According to PET-MAD-S 1.6+D3(BJ) (machine-learned potential), tetragonal AgSbF<sub>4</sub> (No. 123) has an elastic constant C44 of 21.11 GPa, a Poisson's ratio (Hill average) of 0.333, a longitudinal speed of sound in a polycrystal of 4.741 km/s, a transverse speed of sound in a polycrystal of 2.372 km/s and an elastic Debye temperature of 325.4 K.